First-principles data

At the PBEsol on HSE06 geometries level, rhenium on the zinc site in zinc(II) oxide (charge +2, spin 3/2, about Cs symmetry, nucleus: O with 3 Zn at 2.03 to 2.07 Å and 1 Re at 2.04 Å, 2.04 Å from the atom with the most spin) (remark: another electronic state than HSE06's) shows an isotropic part of the ¹⁷O hyperfine tensor of -2.67 MHz, a ¹⁷O dipolar hyperfine coupling T (A∥ = a$_{iso}$ + 2T) of 3.27 MHz, an eQV_zz/h at the ¹⁷O nucleus of -1.73 MHz and an integrated spin magnetization in the atom's Voronoi volume of 0.140 electrons.

At the hybrid DFT (HSE06) level, osmium on the zirconium site in baddeleyite (zirconium dioxide) (charge -1, spin 1/2, about C1 symmetry, nucleus: O with 1 Os at 2.02 Å and 2 Zr at 2.04 to 2.09 Å, 2.02 Å from the atom with the most spin) shows an isotropic part of the ¹⁷O hyperfine tensor of -1.86 MHz, a ¹⁷O dipolar hyperfine coupling T (A∥ = a$_{iso}$ + 2T) of -5.15 MHz, an eQV_zz/h at the ¹⁷O nucleus of -3.35 MHz, an asymmetry of the EFG tensor of 0.65, an integrated spin magnetization in the atom's Voronoi volume of 0.030 electrons and a local p-channel spin population (PAW-sphere projection) of 0.013 electrons.

At the r2SCAN on HSE06 geometries level, Al on In's site next to Mo on In's site in bixbyite In2O3 (Ia-3) (charge +2, spin 1/2, on the In site with 6 O at a mean 2.18 Å and the In site with 6 O at a mean 2.19 Å, about C1 symmetry, nucleus: O with 1 Mo at 1.94 Å and 3 In at 2.23 to 2.35 Å, 1.94 Å from the atom with the most spin) (remark: in a test radical the isotropic part was over 25% off the all-electron value) shows an isotropic part of the ¹⁷O hyperfine tensor of -7.90 MHz and a ¹⁷O dipolar hyperfine coupling T (A∥ = a$_{iso}$ + 2T) of -7.81 MHz.

According to r2SCAN on HSE06 geometries, S on O's site in HfZrO4 (Pc) (polar orthorhombic phase, Hf and Zr in alternate (001) planes, charge +3, spin 1/2, on the O site with 2 Hf and 1 Zr at a mean 2.11 Å, about C1 symmetry, nucleus: O with 1 S at 1.64 Å, 2 Hf at 2.22 to 2.31 Å and 1 Zr at 2.53 Å, 1.64 Å from the atom with the most spin) (remark: this charge is never the stable one; in a test radical the isotropic part was over 25% off the all-electron value) has an isotropic part of the ¹⁷O hyperfine tensor of -12.3 MHz and a ¹⁷O dipolar hyperfine coupling T (A∥ = a$_{iso}$ + 2T) of -10.2 MHz.

At the PBEsol on HSE06 geometries level, a complex of hafnium on the silicon site and boron on the silicon site in α-quartz silicon dioxide (charge 0, spin 1/2, about C1 symmetry, nucleus: O with 1 B at 1.49 Å and 1 Si at 1.65 Å, 2.09 Å from the atom with the most spin) shows an isotropic part of the ¹⁷O hyperfine tensor of -20.1 MHz, a ¹⁷O dipolar hyperfine coupling T (A∥ = a$_{iso}$ + 2T) of -64.1 MHz, an eQV_zz/h at the ¹⁷O nucleus of 7.64 MHz and an integrated spin magnetization in the atom's Voronoi volume of 0.398 electrons.

At the DD-PBE0 on HSE06 geometries level, a complex of scandium on the hafnium site and aluminum on the hafnium site in monoclinic hafnia (charge -1, spin 1/2, about C1 symmetry, nucleus: O with 1 Al at 1.87 Å, 1 Hf at 2.12 Å and 1 Sc at 2.76 Å, with the most spin) (remark: this charge is never the stable one) shows an isotropic part of the ¹⁷O hyperfine tensor of -49.4 MHz, a ¹⁷O dipolar hyperfine coupling T (A∥ = a$_{iso}$ + 2T) of -96.7 MHz, an eQV_zz/h at the ¹⁷O nucleus of -10.4 MHz and an integrated spin magnetization in the atom's Voronoi volume of 0.618 electrons.

According to r2SCAN on HSE06 geometries, a complex of zinc on the gallium site and silicon on the gallium site in beta-gallium(III) oxide (C2/m) (charge +1, spin 1/2, on the Ga site with 4 O at a mean 1.84 Å and the Ga site with 4 O at a mean 1.84 Å, about C1 symmetry, nucleus: O with 3 Ga at 1.87 to 2.01 Å, 2.4 Å from the atom with the most spin) (remark: in a test radical the isotropic part was over 25% off the all-electron value) has an isotropic part of the ¹⁷O hyperfine tensor of -56.8 MHz and a ¹⁷O dipolar hyperfine coupling T (A∥ = a$_{iso}$ + 2T) of -40.3 MHz.

According to hybrid DFT (HSE06), a complex of hafnium on the aluminum site and hafnium on the aluminum site in alpha-aluminum oxide (R$\bar{3}$c) (charge +1, spin 1/2, about D3 symmetry, nucleus: O with 3 Al at 1.85 to 2.00 Å and 1 Hf at 2.01 Å, 2.01 Å from the atom with the most spin, mean of 6 alike) has an isotropic part of the ¹⁷O hyperfine tensor of -0.94 MHz, a ¹⁷O dipolar hyperfine coupling T (A∥ = a$_{iso}$ + 2T) of -1.99 MHz, an integrated spin magnetization in the atom's Voronoi volume of 0.018 electrons and a local p-channel spin population (PAW-sphere projection) of 0.005 electrons.